Computed values

Q: What does DD-PBE0 on HSE06 geometries give for a Pb atom occupying a Hf lattice site in monoclinic HfO2 (P2_1/c, #14) (charge +1, spin 1/2, about C1 symmetry, nucleus: O with 3 Hf at 2.04 to 2.16 Å, 2.66 Å from the atom with the most spin) (remark: the sign means little, as η is near 1)?
A: The ¹⁷O quadrupolar coupling constant C_Q is 1.06 MHz.

Q: What does r²SCAN on HSE06 geometries give for an Ir atom occupying an Al lattice site in α-Al2O3 (charge -1, spin 1/2, about C1 symmetry, nucleus: O with 3 Al at 1.83 to 2.00 Å and 1 Ir at 2.08 Å, 2.08 Å from the atom with the most spin)?
A: The ¹⁷O quadrupolar coupling constant C_Q is 2.81 MHz and the Voronoi atomic spin population ρ is 0.007 electrons.